Computed values

B1 TaC, W–vacancy defect pair (WTa–VTa), in the most stable geometry along its diffusion pathway by DFT (PBEsol) (remark: a rival form or path lies close; not checked against measurements) => defect relaxation volume -4.1 Å3
hexagonal GaN, As–Mn defect pair (AsN–MnGa), net charge +1, electron spin 3/2, roughly Cs local symmetry by DD-PBE0 on HSE06 geometries => total spin population on the As atoms -0.16 electrons, total spin population on the Ga atoms 0.08 electrons, total spin population on the Mn atoms 3.10 electrons, total spin population on the N atoms -0.02 electrons